Computed values

## Nb3N (space group P-6m2), on the lattice of Re3N
HISS results
density of states N(E) averaged over approximately E_F ± 0.2 eV: 0.575 states/eV per atom
mean carrier speed at the Fermi energy: 4.629 10⁵ m/s